When Cs2La2SSe3 (P3m1, trigonal) (+0.75% biaxial strain in the (0001) plane) is calculated with GGA-PBEsol, the lowest zone-center optical phonon frequency (negative if imaginary) is 31.77 cm^-1, the average high-frequency dielectric constant is 5.339, the mean long-wavelength refractive index is 2.311 and the optical birefringence (extraordinary minus ordinary) is -0.211.

We ran r²SCAN on Cu2Al2SeS3 (C2) and found that its lowest zone-center optical phonon frequency (negative if imaginary) is 75.18 cm^-1.

We ran vdW-DF2 on In2AlGaTe4 (C2) and found that its lowest zone-center optical phonon frequency (negative if imaginary) is 15.26 cm^-1.

When Mg2Ga2S5 (P-3m1, trigonal) is calculated with PET-OMAD-S+D3(BJ) (machine-learned potential), the lowest zone-center optical phonon frequency (negative if imaginary) is 41.94 cm^-1.

When InGaSbAs (P4/nmm, tetragonal) is calculated with r²SCAN, the lowest zone-center optical phonon frequency (negative if imaginary) is 37.28 cm^-1.

When Al2Ga2NAs3 (Cm, monoclinic) is calculated with r²SCAN, the lowest zone-center optical phonon frequency (negative if imaginary) is 75.40 cm^-1.

We ran r2SCAN+D3(BJ) on HfPtSSe3 (P3m1) (at 6 GPa) and found that its lowest zone-center optical phonon frequency (negative if imaginary) is 41.43 cm^-1.

We ran HSE on KCdYF6 (P312) and found that its lowest zone-center optical phonon frequency (negative if imaginary) is 63.70 cm^-1.

When Y4In3GaSe2 (Pm) is calculated with r²SCAN, the lowest zone-center optical phonon frequency (negative if imaginary) is 56.97 cm^-1.

We ran r²SCAN on vacancy-ordered double perovskite Rb2TiCl6 (Fm-3m) and found that its lowest zone-center optical phonon frequency (negative if imaginary) is 42.28 cm^-1, its average high-frequency dielectric constant is 3.107, its mean long-wavelength refractive index is 1.763 and its optical birefringence (extraordinary minus ordinary) is 0.000.

We ran MACE-MPA-0+D3(BJ) (machine-learned potential) on Mg3PBrI2 (Pm, monoclinic) and found that its lowest zone-center optical phonon frequency (negative if imaginary) is 23.61 cm^-1.

When In2BNSb2 (Cm) is calculated with GGA-PBEsol, the lowest zone-center optical phonon frequency (negative if imaginary) is 41.04 cm^-1.

We ran HSE12s on Heusler VNi2Ga and found that its lowest zone-center optical phonon frequency (negative if imaginary) is 164.8 cm^-1.

When BaPdAgGa (R3m, rhombohedral) is calculated with PET-OMat-S (machine-learned potential), the lowest zone-center optical phonon frequency (negative if imaginary) is 59.56 cm^-1.

We ran PET-OMat-S (machine-learned potential) on HfCo3Zn2 (P4/mmm, tetragonal) and found that its lowest zone-center optical phonon frequency (negative if imaginary) is 95.02 cm^-1.

When Mg2Cd2HgSe5 (Imm2, orthorhombic) is calculated with r²SCAN, the lowest zone-center optical phonon frequency (negative if imaginary) is 25.14 cm^-1, the average high-frequency dielectric constant is 5.953 and the mean long-wavelength refractive index is 2.440.

We ran SevenNet-0 (machine-learned potential) on W2VSi2 (P4/mbm, tetragonal) and found that its lowest zone-center optical phonon frequency (negative if imaginary) is -53.03 cm^-1.

When Sr2PdAgN (P4/mmm, tetragonal) is calculated with GGA-PBEsol, the lowest zone-center optical phonon frequency (negative if imaginary) is 38.30 cm^-1, the phonon-limited in-plane resistivity ρab at 300 K is 42.45 μΩ-cm, the phonon-induced electrical resistivity in the c direction at 300 K is 11.22 μΩ-cm, the EPC constant λ is 0.221 and the electron mean free path λ (300 K) is 11.08 nm.

When GaB4As5 (Cm, monoclinic) is calculated with GGA-PBEsol, the lowest zone-center optical phonon frequency (negative if imaginary) is 76.64 cm^-1.

When V3Hg (Pm-3n, cubic) is calculated with GGA-PBEsol, the lowest zone-center optical phonon frequency (negative if imaginary) is 69.56 cm^-1.

When V2GeO (R3m, rhombohedral) is calculated with GGA-PBEsol, the lowest zone-center optical phonon frequency (negative if imaginary) is 80.74 cm^-1.

We ran PET-OMat-S (machine-learned potential) on AuCu7 (Fm-3m, cubic) and found that its lowest zone-center optical phonon frequency (negative if imaginary) is 80.44 cm^-1.

When cubic Cu3N is calculated with DFT-LDA, the lowest zone-center optical phonon frequency (negative if imaginary) is 91.03 cm^-1.

We ran GGA-PBEsol on Sr3InO (Pm-3m, cubic) and found that its lowest zone-center optical phonon frequency (negative if imaginary) is 81.95 cm^-1.